{"formula": "2×1-reconstructed Si(100) with both atoms of each dimer terminated by one H apiece", "case": "Si3H8 adsorbed, 1.18 nm² cell, gas at 10 Pa", "xc": "transition-state theory on r2SCAN+rVV10", "remark": "not checked against measurements", "log10(equilibrium coverage) of the molecularly adsorbed species at 250 °C, as a fraction of sites and with reactions neglected": -9.5}
{"formula": "bare Ru(0001)", "case": "bis(ethylcyclopentadienyl)ruthenium adsorbed on a full inhibitor layer of benzotriazole (bound by benzotriazole → C6H5N3*; 1.9 per nm²), less one molecule per cell,, 1.57 nm² cell, gas at 10 Pa", "xc": "transition-state theory on optB88-vdW//r2SCAN+rVV10", "remark": "not checked against measurements; with estimated vibrations", "log10(equilibrium coverage) of the molecularly adsorbed species at 250 °C, as a fraction of sites and with reactions neglected": -0.4}
{"formula": "clean TiN(100)", "case": "WF6 adsorbed on a full inhibitor layer of acetylacetone (enol) (bound by Hacac → C5H7O2* + ½ H2; 3.4 per nm²), less one molecule per cell,, 1.78 nm² cell, gas at 10 Pa", "xc": "transition-state theory on r2SCAN+rVV10", "remark": "not checked against measurements; it binds more strongly between the inhibitors; its electronic state is in doubt; the adsorbed precursor is ionized, so this holds only at about one per cell; with estimated vibrations", "log10(equilibrium coverage) of the molecularly adsorbed species at 400 °C, as a fraction of sites and with reactions neglected": -3.1}
{"formula": "a-SiO2 (4.1 OH/nm²)", "case": "trichloro(propyl)silane adsorbed, 1.45 nm² cell, gas at 10 Pa", "xc": "transition-state theory on rev-vdW-DF2//r2SCAN+rVV10", "remark": "not checked against measurements; one patch of a glass that a learned potential made; the slab has a lower form", "log10(equilibrium coverage) of the molecularly adsorbed species at 250 °C, as a fraction of sites and with reactions neglected": -7.0}
{"formula": "Mo (110), bare", "case": "trichloro(propyl)silane adsorbed, 1.12 nm² cell, gas at 10 Pa", "xc": "transition-state theory on r2SCAN+rVV10", "log10(equilibrium coverage) of the molecularly adsorbed species at 250 °C, as a fraction of sites and with reactions neglected": -4.2}
{"formula": "amorphous Si3N4 with surface densities of 4.3 NH2 and 4.3 NH per nm²", "case": "bis(cyclopentadienyl)dimethylhafnium adsorbed on a full inhibitor layer of acetylacetone (enol) (bound by Hacac + NH2* → C5H7O2* + NH3; 3.4 per nm²), 1.16 nm² cell, gas at 10 Pa", "xc": "transition-state theory on rev-vdW-DF2//r2SCAN+rVV10", "remark": "not checked against measurements; one patch of a glass that a learned potential made; the slab has a lower form; with estimated vibrations", "log10(equilibrium coverage) of the molecularly adsorbed species at 250 °C, as a fraction of sites and with reactions neglected": -8.4}
{"formula": "a-Ta2O5 (4.7 OH/nm²)", "case": "HfCl4 adsorbed on a full inhibitor layer of aniline (bound by aniline + OH* → C6H6N* + H2O; 3.9 per nm²), less one molecule per cell,, 1.27 nm² cell, gas at 10 Pa", "xc": "transition-state theory on ωB97M-V//r2SCAN+rVV10", "remark": "not checked against measurements; one patch of a glass that a learned potential made; the slab has a lower form; with estimated vibrations", "log10(equilibrium coverage) of the molecularly adsorbed species at 250 °C, as a fraction of sites and with reactions neglected": -1.1}
{"formula": "W (110), bare", "case": "benzotriazole adsorbed, 1.13 nm² cell, gas at 10 Pa", "xc": "transition-state theory on optB88-vdW//r2SCAN+rVV10", "remark": "not checked against measurements", "log10(equilibrium coverage) of the molecularly adsorbed species at 250 °C, as a fraction of sites and with reactions neglected": 0.0}
{"formula": "bare Cu(111)", "case": "bis(ethylcyclopentadienyl)ruthenium adsorbed on a full inhibitor layer of pivalic acid (bound by tBuCOOH → C5H9O2* + ½ H2; 3.4 per nm²), less one molecule per cell,, 1.48 nm² cell, gas at 10 Pa", "xc": "transition-state theory on r2SCAN+rVV10", "remark": "not checked against measurements; the inhibitors move aside, over an unknown barrier; with estimated vibrations", "log10(equilibrium coverage) of the molecularly adsorbed species at 250 °C, as a fraction of sites and with reactions neglected": -7.3}
{"formula": "a-HfO2 (6.7 OH/nm²)", "case": "PH3 adsorbed, 1.19 nm² cell, gas at 10 Pa", "xc": "transition-state theory on r2SCAN+rVV10", "remark": "not checked against measurements; one patch of a glass that a learned potential made", "log10(equilibrium coverage) of the molecularly adsorbed species at 250 °C, as a fraction of sites and with reactions neglected": -5.8}
{"formula": "a-Al2O3 (7.2 OH/nm²)", "case": "benzenethiol adsorbed, 1.11 nm² cell, gas at 10 Pa", "xc": "transition-state theory on optB88-vdW//r2SCAN+rVV10", "remark": "not checked against measurements; one patch of a glass that a learned potential made; the slab has a lower form", "log10(equilibrium coverage) of the molecularly adsorbed species at 250 °C, as a fraction of sites and with reactions neglected": -3.0}
{"formula": "Cu2O(100) surface bearing 5.6 bridging OH groups per nm², representing the native oxide of copper", "case": "H2 adsorbed on a full inhibitor layer of 3-hexyne (bound by hexyne + H* → C6H11*; 2.8 per nm²), 1.43 nm² cell, gas at 10 Pa", "xc": "transition-state theory on rev-vdW-DF2//r2SCAN+rVV10", "remark": "r2SCAN+rVV10 missed its lab check on layers' densities and losses", "log10(equilibrium coverage) of the molecularly adsorbed species at 250 °C, as a fraction of sites and with reactions neglected": -8.1}